First-principles data

At the r2SCAN+rVV10 with HSE06 band edges level, P vacancy in C2H10N2O6P2Zn2 in P21/c shows a zero phonon line (hole capture at charge -2) of 3.78 eV, a relaxation energy (hole capture at charge -2) of 1.27 eV, a mean phonon energy (hole capture at charge -2) of 56 meV, a classical barrier to nonradiative capture (hole capture at charge -2) of 1.25 eV, an emission peak if radiative (hole capture at charge -2) of 2.52 eV and an emission width at 300 K (hole capture at charge -2) of 0.70 eV.
According to DFT-r2SCAN, the (10-10) facet of trigonal ordered Ba0.5Ca0.5AuIn in P-3m1 (top layer half a layer of BaCa, then AuIn) has a surface energy of 0.91 J/m².
At the DFT-r2SCAN level, the (01-12) facet of rhombohedral Cr3N2 in R-3c (top layer Cr, then N) shows a moment within spheres of topmost atoms (Cr) of 2.56 μB.
At the r2SCAN with HSE06 band edges level, a S interstitial (S_i) in tetragonal platinum(II) sulfide (PtS) in P4_2/m (in the growth that favours it most) shows a formation energy with Fermi level in mid gap of 3.85 eV.
According to r2SCAN+rVV10 with HSE06 band edges, C replacing As (C_As) in monoclinic K3Al2As3 in P2_1/m (site 2e at 0.31 0.25 0.47) (remark: further charges may be stable) has a unpaired electrons (charge 0) of 1 and a unpaired electrons (charge -1) of 0.00.
According to PBE0, the complex formed by Be replacing Al and Mg replacing Al (Be_Al–Mg_Al) in aluminum nitride (AlN) has a binding energy (positive if they attract) (Be_Al(0) + Mg_Al(0) → Be_Al–Mg_Al(0)) of 0.17 eV, a binding energy (positive if they attract) (Be_Al(0) + Mg_Al(-1) → Be_Al–Mg_Al(-1)) of 0.08 eV and a binding energy (positive if they attract) (Be_Al(-1) + Mg_Al(-1) → Be_Al–Mg_Al(-2)) of -0.55 eV.
At the DFT-HSE06 level, N on O's site next to interstitial Na in α-quartz SiO2 in P3221 (remark: the host may rearrange around N_O–Na_i(-2); some electrons of N_O–Na_i(-2) may be the host's own) shows a transition level above valence band (0/-2) of 7.51 eV and a transition level below conduction band (0/-2) of 0.27 eV.
According to r2SCAN with HSE06 band edges, N replacing O (N_O) in monoclinic gallium vanadate (GaVO4) in C2/m (site 4i at 0.14 0 1.0) has a transition level above valence band (+3/+2) of 1.37 eV and a transition level below conduction band (+3/+2) of 2.34 eV.
According to DFT-r2SCAN, dilute B replacing Si (B_Si) in C40 vanadium disilicide (remark: with a chemical potential of -0.29 eV for the replaced atom) has a heat of solution from its element of 1.01 eV.
According to r2SCAN with HSE06 band edges, As replacing S (As_S) in 3R beta-copper(I) thiocyanate in R3m has a zero phonon line (electron capture at charge 0) of 2.18 eV, a relaxation energy (electron capture at charge 0) of 0.12 eV, an emission peak if radiative (electron capture at charge 0) of 2.06 eV and an emission width at 300 K (electron capture at charge 0) of 0.19 eV.
According to DFT-r2SCAN, an excess electron self-trapped as a small polaron in monoclinic NaErO2 in C2/c (remark: no self-trapped carrier was found) has a trapping energy of 0.00 eV.
At the PBE0 level, O on N's site next to O on N's site in β-Si3N4 in P63/m (remark: the host may rearrange around O_N–O_N(-2); the host may rearrange around O_N(-1)) shows a binding energy (positive if they attract) (O_N(-1) + O_N(-1) → O_N–O_N(-2)) of 0.60 eV.
At the DFT-r2SCAN level, Ge in dilute solid solution in Ni3Ti-type TiPd3 (remark: it replaces Ti) shows a heat of solution at saturation of 0.36 eV and a change of volume of 0.0 Å³ per solute atom.
According to DFT-r2SCAN, the (112) surface of W2CoB2 in Immm (ending in B over W) has an outer atoms move out from slab middle (B) of -0.06 Å.
According to DFT-HSE06, Si replacing Al (Si_Al) in tetragonal CuZn2AlSe4 in I-42m (remark: further charges may be stable) has a transition level above valence band (+1/-1) of 2.12 eV and a transition level below conduction band (+1/-1) of 0.11 eV.
At the DFT-r2SCAN level, the (0001) facet of rhombohedral Gd2CCl in R-3m (top layer Cl, then Gd) shows a work function of 4.85 eV.
At the DFT-r2SCAN level, the (311) facet of half-Heusler LiAlSi (top layer half a layer of Li, then Al, from the bulk band edges) shows an ionization potential of 3.26 eV.
According to DFT-r2SCAN, a random alloy of Ga0.5Sc0.5TaO4 in P2/c has a mixing energy of 9.4 meV/atom, an interaction parameter of 0.227 eV per shared site, a density of 7.52 g/cm³ and a volume above Vegard's law of 0.1 %.
At the r2SCAN+rVV10 level, a disordered solid solution of In2Se2.889O0.111 in P6_1 shows a formation energy of -0.70 eV per atom.
At the r2SCAN with HSE06 band edges level, interstitial H (H_i) in rhombohedral Au3SbS3 in R3c shows a transition level above valence band (+1/0) of 1.46 eV, a transition level below conduction band (+1/0) of 0.55 eV, a transition level above valence band (0/-1) of 1.63 eV and a transition level below conduction band (0/-1) of 0.38 eV.
At the DFT-r2SCAN level, the (11-20) surface of SrNi2Al9 in P6/mmm (ending in half a plane of Al over 2 Al and SrNi2Al3) shows a surface energy of 1.24 J/m².
According to DFT-r2SCAN, a disordered solid solution of Cu0.746Pt0.254 in Fm-3m has a formation energy of -0.10 eV per atom.
According to DFT-HSE06, the (010) facet of orthorhombic strontium selenite (SrSeO3) in Pnma (top layer O, then SrSeO, from the bulk band edges) has an electron affinity of 1.99 eV.
At the DFT-r2SCAN level, a random alloy of ScPt0.476Ni0.524Sn in P-62m shows a volume of 18.5 Å³ per atom.